Relaxed structures from a DFT study of an ordered alloy with W on 1 of 16 Cu sites in Cu (Fm-3m); neutral Cu15W cell of symmetry Im-3m, in tension along [110]

They can include metastable forms, forms that only their symmetry keeps from distorting, and reference structures, such as a clean host or a free molecule. Many lattices were held, and may come from another functional.

The crystal with its guest (Cu15W), relaxed in r2SCAN with the lattice free:
{"group": "Im-3m", "cell": {"a": 7.221}, "sites": [["Cu", "6b", 0, 0, 0.5], ["Cu", "24h", 0, 0.2522, 0.2522], ["W", "2a", 0, 0, 0]]}

The crystal with its guest (Cu15W), relaxed in r2SCAN with its tensile strain held at 1% and its other strains free:
{"group": "Fmmm", "cell": {"a": 7.154, "b": 10.232, "c": 10.314}, "sites": [["Cu", "4b", 0, 0, 0.5], ["Cu", "8c", 0, 0.25, 0.25], ["Cu", "8h", 0, 0.248, 0.5], ["Cu", "8i", 0, 0, 0.2516], ["Cu", "32p", 0.2476, 0.1261, 0.3738], ["W", "4a", 0, 0, 0]]}

The crystal with its guest (Cu15W), relaxed in r2SCAN with its tensile strain held at 2.5% and its other strains free:
{"group": "Fmmm", "cell": {"a": 7.053, "b": 10.266, "c": 10.467}, "sites": [["Cu", "4b", 0, 0, 0.5], ["Cu", "8c", 0, 0.25, 0.25], ["Cu", "8h", 0, 0.2484, 0.5], ["Cu", "8i", 0, 0, 0.2506], ["Cu", "32p", 0.2473, 0.1262, 0.3736], ["W", "4a", 0, 0, 0]]}

The crystal with its guest (Cu15W), relaxed in r2SCAN with its tensile strain held at 5% and its other strains free:
{"group": "Fmmm", "cell": {"a": 6.867, "b": 10.336, "c": 10.723}, "sites": [["Cu", "4b", 0, 0, 0.5], ["Cu", "8c", 0, 0.25, 0.25], ["Cu", "8h", 0, 0.2491, 0.5], ["Cu", "8i", 0, 0, 0.2489], ["Cu", "32p", 0.2466, 0.1263, 0.3733], ["W", "4a", 0, 0, 0]]}

The crystal with its guest (Cu15W), relaxed in r2SCAN with its tensile strain held at 7.5% and its other strains free:
{"group": "Fmmm", "cell": {"a": 6.648, "b": 10.446, "c": 10.978}, "sites": [["Cu", "4b", 0, 0, 0.5], ["Cu", "8c", 0, 0.25, 0.25], ["Cu", "8h", 0, 0.2499, 0], ["Cu", "8i", 0, 0, 0.2474], ["Cu", "32p", 0.2458, 0.1265, 0.373], ["W", "4a", 0, 0, 0]]}

The crystal with its guest (Cu15W), relaxed in r2SCAN with its tensile strain held at 6.25% and its other strains free:
{"group": "Fmmm", "cell": {"a": 6.761, "b": 10.385, "c": 10.85}, "sites": [["Cu", "4b", 0, 0, 0.5], ["Cu", "8c", 0, 0.25, 0.25], ["Cu", "8h", 0, 0.2496, 0.5], ["Cu", "8i", 0, 0, 0.2481], ["Cu", "32p", 0.2462, 0.1264, 0.3731], ["W", "4a", 0, 0, 0]]}

The crystal with its guest (Cu15W), relaxed in r2SCAN with its tensile strain held at 10% and its other strains free:
{"group": "Fmmm", "cell": {"a": 6.345, "b": 10.667, "c": 11.233}, "sites": [["Cu", "4b", 0, 0, 0.5], ["Cu", "8c", 0, 0.25, 0.25], ["Cu", "8h", 0, 0.2484, 0], ["Cu", "8i", 0, 0, 0.2462], ["Cu", "32p", 0.2447, 0.1268, 0.3727], ["W", "4a", 0, 0, 0]]}

The crystal with its guest (Cu15W), relaxed in r2SCAN with its tensile strain held at 8.75% and its other strains free:
{"group": "Fmmm", "cell": {"a": 6.514, "b": 10.53, "c": 11.106}, "sites": [["Cu", "4b", 0, 0, 0.5], ["Cu", "8c", 0, 0.25, 0.25], ["Cu", "8h", 0, 0.2493, 0], ["Cu", "8i", 0, 0, 0.2467], ["Cu", "32p", 0.2453, 0.1266, 0.3729], ["W", "4a", 0, 0, 0]]}

The crystal with its guest (Cu15W), relaxed in r2SCAN with its tensile strain held at 8.12% and its other strains free:
{"group": "Fmmm", "cell": {"a": 6.587, "b": 10.48, "c": 11.041}, "sites": [["Cu", "4b", 0, 0, 0.5], ["Cu", "8c", 0, 0.25, 0.25], ["Cu", "8h", 0, 0.2496, 0], ["Cu", "8i", 0, 0, 0.247], ["Cu", "32p", 0.2456, 0.1265, 0.3729], ["W", "4a", 0, 0, 0]]}

The crystal with its guest (Cu15W), relaxed in r2SCAN with its tensile strain held at 6.92% and its other strains free:
{"group": "Fmmm", "cell": {"a": 6.702, "b": 10.416, "c": 10.919}, "sites": [["Cu", "4b", 0, 0, 0.5], ["Cu", "8c", 0, 0.25, 0.25], ["Cu", "8h", 0, 0.2498, 0.5], ["Cu", "8i", 0, 0, 0.2477], ["Cu", "32p", 0.246, 0.1264, 0.373], ["W", "4a", 0, 0, 0]]}

The crystal with its guest (Cu15W), relaxed in PBEsol with the lattice free:
{"group": "Im-3m", "cell": {"a": 7.199}, "sites": [["Cu", "6b", 0, 0, 0.5], ["Cu", "24h", 0, 0.2522, 0.2522], ["W", "2a", 0, 0, 0]]}

The crystal with its guest (Cu15W), relaxed in PBEsol with its tensile strain held at 1% and its other strains free:
{"group": "Fmmm", "cell": {"a": 7.133, "b": 10.201, "c": 10.283}, "sites": [["Cu", "4a", 0, 0, 0], ["Cu", "8c", 0, 0.25, 0.25], ["Cu", "8h", 0, 0.2481, 0], ["Cu", "8i", 0, 0, 0.2484], ["Cu", "32p", 0.2477, 0.1261, 0.1262], ["W", "4b", 0, 0, 0.5]]}

The crystal with its guest (Cu15W), relaxed in PBEsol with its tensile strain held at 2.5% and its other strains free:
{"group": "Fmmm", "cell": {"a": 7.035, "b": 10.229, "c": 10.435}, "sites": [["Cu", "4a", 0, 0, 0], ["Cu", "8c", 0, 0.25, 0.25], ["Cu", "8h", 0, 0.2483, 0], ["Cu", "8i", 0, 0, 0.2494], ["Cu", "32p", 0.2474, 0.1262, 0.1264], ["W", "4b", 0, 0, 0.5]]}

The crystal with its guest (Cu15W), relaxed in PBEsol with its tensile strain held at 5% and its other strains free:
{"group": "Fmmm", "cell": {"a": 6.856, "b": 10.293, "c": 10.69}, "sites": [["Cu", "4a", 0, 0, 0], ["Cu", "8c", 0, 0.25, 0.25], ["Cu", "8h", 0, 0.249, 0], ["Cu", "8i", 0, 0, 0.2511], ["Cu", "32p", 0.2468, 0.1263, 0.1267], ["W", "4b", 0, 0, 0.5]]}

The crystal with its guest (Cu15W), relaxed in PBEsol with its tensile strain held at 7.5% and its other strains free:
{"group": "Fmmm", "cell": {"a": 6.644, "b": 10.394, "c": 10.944}, "sites": [["Cu", "4a", 0, 0, 0], ["Cu", "8c", 0, 0.25, 0.25], ["Cu", "8h", 0, 0.25, 0.5], ["Cu", "8i", 0, 0, 0.2526], ["Cu", "32p", 0.2458, 0.1264, 0.127], ["W", "4b", 0, 0, 0.5]]}

The crystal with its guest (Cu15W), relaxed in PBEsol with its tensile strain held at 6.25% and its other strains free:
{"group": "Fmmm", "cell": {"a": 6.751, "b": 10.341, "c": 10.817}, "sites": [["Cu", "4a", 0, 0, 0], ["Cu", "8c", 0, 0.25, 0.25], ["Cu", "8h", 0, 0.2495, 0], ["Cu", "8i", 0, 0, 0.2519], ["Cu", "32p", 0.2464, 0.1264, 0.1269], ["W", "4b", 0, 0, 0.5]]}

The crystal with its guest (Cu15W), relaxed in PBEsol with its tensile strain held at 10% and its other strains free:
{"group": "Fmmm", "cell": {"a": 6.351, "b": 10.599, "c": 11.199}, "sites": [["Cu", "4a", 0, 0, 0], ["Cu", "8c", 0, 0.25, 0.25], ["Cu", "8h", 0, 0.2485, 0.5], ["Cu", "8i", 0, 0, 0.254], ["Cu", "32p", 0.2447, 0.1267, 0.1273], ["W", "4b", 0, 0, 0.5]]}

The crystal with its guest (Cu15W), relaxed in PBEsol with its tensile strain held at 8.75% and its other strains free:
{"group": "Fmmm", "cell": {"a": 6.513, "b": 10.474, "c": 11.072}, "sites": [["Cu", "4a", 0, 0, 0], ["Cu", "8c", 0, 0.25, 0.25], ["Cu", "8h", 0, 0.2494, 0.5], ["Cu", "8i", 0, 0, 0.2534], ["Cu", "32p", 0.2453, 0.1266, 0.1272], ["W", "4b", 0, 0, 0.5]]}

The crystal with its guest (Cu15W), relaxed in PBEsol with its tensile strain held at 8.12% and its other strains free:
{"group": "Fmmm", "cell": {"a": 6.584, "b": 10.426, "c": 11.008}, "sites": [["Cu", "4a", 0, 0, 0], ["Cu", "8c", 0, 0.25, 0.25], ["Cu", "8h", 0, 0.2497, 0.5], ["Cu", "8i", 0, 0, 0.253], ["Cu", "32p", 0.2456, 0.1265, 0.1271], ["W", "4b", 0, 0, 0.5]]}

The crystal with its guest (Cu15W), relaxed in PBEsol with its tensile strain held at 6.96% and its other strains free:
{"group": "Fmmm", "cell": {"a": 6.695, "b": 10.364, "c": 10.89}, "sites": [["Cu", "4a", 0, 0, 0], ["Cu", "8c", 0, 0.25, 0.25], ["Cu", "8h", 0, 0.2497, 0], ["Cu", "8i", 0, 0, 0.2523], ["Cu", "32p", 0.2461, 0.1264, 0.127], ["W", "4b", 0, 0, 0.5]]}

The crystal with its guest (Cu15W), relaxed in RPBE with the lattice free:
{"group": "Im-3m", "cell": {"a": 7.407}, "sites": [["Cu", "6b", 0, 0, 0.5], ["Cu", "24h", 0, 0.2512, 0.2512], ["W", "2a", 0, 0, 0]]}

The crystal with its guest (Cu15W), relaxed in RPBE with its tensile strain held at 1% and its other strains free:
{"group": "Fmmm", "cell": {"a": 7.342, "b": 10.494, "c": 10.58}, "sites": [["Cu", "4b", 0, 0, 0.5], ["Cu", "8c", 0, 0.25, 0.25], ["Cu", "8h", 0, 0.249, 0.5], ["Cu", "8i", 0, 0, 0.2505], ["Cu", "32p", 0.2487, 0.1256, 0.3743], ["W", "4a", 0, 0, 0]]}

The crystal with its guest (Cu15W), relaxed in RPBE with its tensile strain held at 2.5% and its other strains free:
{"group": "Fmmm", "cell": {"a": 7.241, "b": 10.522, "c": 10.737}, "sites": [["Cu", "4b", 0, 0, 0.5], ["Cu", "8c", 0, 0.25, 0.25], ["Cu", "8h", 0, 0.2493, 0.5], ["Cu", "8i", 0, 0, 0.2496], ["Cu", "32p", 0.2484, 0.1257, 0.3742], ["W", "4a", 0, 0, 0]]}

The crystal with its guest (Cu15W), relaxed in RPBE with its tensile strain held at 5% and its other strains free:
{"group": "Fmmm", "cell": {"a": 7.065, "b": 10.584, "c": 10.999}, "sites": [["Cu", "4b", 0, 0, 0.5], ["Cu", "8c", 0, 0.25, 0.25], ["Cu", "8h", 0, 0.2499, 0.5], ["Cu", "8i", 0, 0, 0.248], ["Cu", "32p", 0.2478, 0.1257, 0.374], ["W", "4a", 0, 0, 0]]}

The crystal with its guest (Cu15W), relaxed in RPBE with its tensile strain held at 10% and its other strains free:
{"group": "Fmmm", "cell": {"a": 6.582, "b": 10.852, "c": 11.523}, "sites": [["Cu", "4b", 0, 0, 0.5], ["Cu", "8c", 0, 0.25, 0.25], ["Cu", "8h", 0, 0.2479, 0], ["Cu", "8i", 0, 0, 0.2454], ["Cu", "32p", 0.2458, 0.1261, 0.3735], ["W", "4a", 0, 0, 0]]}

The crystal with its guest (Cu15W), relaxed in RPBE with its tensile strain held at 6.25% and its other strains free:
{"group": "Fmmm", "cell": {"a": 6.963, "b": 10.626, "c": 11.13}, "sites": [["Cu", "4b", 0, 0, 0.5], ["Cu", "8c", 0, 0.25, 0.25], ["Cu", "8h", 0, 0.2497, 0], ["Cu", "8i", 0, 0, 0.2473], ["Cu", "32p", 0.2474, 0.1258, 0.3739], ["W", "4a", 0, 0, 0]]}

The crystal with its guest (Cu15W), relaxed in RPBE with its tensile strain held at 8.75% and its other strains free:
{"group": "Fmmm", "cell": {"a": 6.724, "b": 10.752, "c": 11.392}, "sites": [["Cu", "4b", 0, 0, 0.5], ["Cu", "8c", 0, 0.25, 0.25], ["Cu", "8h", 0, 0.2486, 0], ["Cu", "8i", 0, 0, 0.246], ["Cu", "32p", 0.2465, 0.126, 0.3736], ["W", "4a", 0, 0, 0]]}

The crystal with its guest (Cu15W), relaxed in RPBE with its tensile strain held at 8.12% and its other strains free:
{"group": "Fmmm", "cell": {"a": 6.795, "b": 10.71, "c": 11.326}, "sites": [["Cu", "4b", 0, 0, 0.5], ["Cu", "8c", 0, 0.25, 0.25], ["Cu", "8h", 0, 0.2489, 0], ["Cu", "8i", 0, 0, 0.2463], ["Cu", "32p", 0.2468, 0.1259, 0.3737], ["W", "4a", 0, 0, 0]]}

The crystal with its guest (Cu15W), relaxed in RPBE with its tensile strain held at 7.05% and its other strains free:
{"group": "Fmmm", "cell": {"a": 6.891, "b": 10.659, "c": 11.214}, "sites": [["Cu", "4b", 0, 0, 0.5], ["Cu", "8c", 0, 0.25, 0.25], ["Cu", "8h", 0, 0.2494, 0], ["Cu", "8i", 0, 0, 0.2469], ["Cu", "32p", 0.2471, 0.1259, 0.3738], ["W", "4a", 0, 0, 0]]}

The crystal with its guest (Cu15W), relaxed in RPBE with its tensile strain held at 7.5% and its other strains free:
{"group": "Fmmm", "cell": {"a": 6.856, "b": 10.677, "c": 11.261}, "sites": [["Cu", "4b", 0, 0, 0.5], ["Cu", "8c", 0, 0.25, 0.25], ["Cu", "8h", 0, 0.2492, 0], ["Cu", "8i", 0, 0, 0.2466], ["Cu", "32p", 0.247, 0.1259, 0.3738], ["W", "4a", 0, 0, 0]]}
